Within r²SCAN, ZnGa4As4S (R3m) (calculated at 600 K) is found to have a frequency at 50% cumulative lattice thermal conductivity of 49 1/cm and a frequency at 90% cumulative lattice thermal conductivity of 111 1/cm.
Rb3Ag3P2 (R-3m) (calculated at 300 K) was studied in r2SCAN+rVV10, where its frequency at 50% cumulative lattice thermal conductivity equals 31 1/cm and its frequency at 90% cumulative lattice thermal conductivity equals 83 1/cm.
Within r²SCAN, La3ScO6 (Cmc21) (calculated at 600 K) is found to have a frequency at 50% cumulative lattice thermal conductivity of 48 1/cm and a frequency at 90% cumulative lattice thermal conductivity of 206 1/cm.
Within r²SCAN, LaFeN2 (P3121) (calculated at 600 K) is found to have a frequency at 50% cumulative lattice thermal conductivity of 54 1/cm and a frequency at 90% cumulative lattice thermal conductivity of 109 1/cm.
La2ZnS4 (Pnma) (calculated at 600 K) was studied in r2SCAN+rVV10, where its frequency at 50% cumulative lattice thermal conductivity equals 31 1/cm and its frequency at 90% cumulative lattice thermal conductivity equals 102 1/cm.
Sr3TaAs3O (Pnma) (calculated at 300 K) was studied in r2SCAN+rVV10, where its frequency at 50% cumulative lattice thermal conductivity equals 37 1/cm and its frequency at 90% cumulative lattice thermal conductivity equals 87 1/cm.
Mn2GaCr3S8 (R-3m) (calculated at 300 K) was studied in r²SCAN, where its frequency at 50% cumulative lattice thermal conductivity equals 53 1/cm and its frequency at 90% cumulative lattice thermal conductivity equals 146 1/cm.
Sr2PbF6 (Immm) (at 300 K) was studied in r²SCAN, where its frequency at 50% cumulative lattice thermal conductivity equals 39 1/cm and its frequency at 90% cumulative lattice thermal conductivity equals 174 1/cm.